DFT results

When Cu adatom on freestanding 1H-MoS2 (monolayer) with one Mo atom substituted by Re (at the top of the penetration barrier) is calculated with r2SCAN+rVV10, the shortest Cu-S distance is 2.34 Å and the E_def of the sheet is 3.12 eV.